We ran r²SCAN on a thin film exposing the (110) face of iron (t ≈ 11 Å, outermost Fe atoms replaced with Ir) (remark: doubtful) and found that its vacuum work function is 4.99 eV.
Measurements on WC (P-6m2) find a work function of 3.6 eV (Richardson constant 2.7 A/cm2K2). When the (11-20) surface of hexagonal WC (P-6m2) (7.3 Å film) is calculated with GGA-PBE, the vacuum work function is 4.65 eV.
We ran GGA-PBE on the (010) surface plane of orthorhombic tungsten vanadium oxide WVO4 (Cmmm, orthorhombic) (3.4 Å slab) and found that its vacuum work function is 4.84 eV.
When the (110) surface plane of tetragonal Cu-Al compound CuAl (P4/mmm, tetragonal) (10.3 Å slab) is calculated with r²SCAN, the vacuum work function is 4.57 eV.
When the (010) surface of LiNb2O5 (Pmmn) (18.2 Å film) is calculated with GGA-PBE, the vacuum work function is 3.32 eV.
We ran r²SCAN on the (11-20) surface of CaEu (P-6m2) (11.7 Å film) and found that its vacuum work function is 2.54 eV.
We ran GGA-PBE on the (110) surface plane of Heusler LiAg2In (Fm-3m, cubic) (9.4 Å slab) and found that its vacuum work function is 3.96 eV.
When the (100) surface of IrNiGeSi (Pmn21) (7.1 Å film) is calculated with GGA-PBE, the vacuum work function is 4.72 eV.
When the (001) surface plane of monoclinic Fe-Co compound Fe4Co (C2/c, monoclinic) (6.6 Å slab) is calculated with r²SCAN (remark: doubtful), the vacuum work function is 4.55 eV.
We ran LDA on the (11-20) surface plane of trigonal Si2CGe (P3m1, trigonal) (8.7 Å slab) and found that its vacuum work function is 4.55 eV.
When a free-standing 2D crystal of 1T-titanium diselenide (P-3m1, trigonal) (thickness 1 layer) is calculated with r²SCAN, the vacuum work function is 5.42 eV.
We ran GGA-PBEsol on the (001) surface plane of monoclinic niobium dioxide (C2/m, monoclinic) (12.6 Å slab) and found that its vacuum work function is 2.80 eV.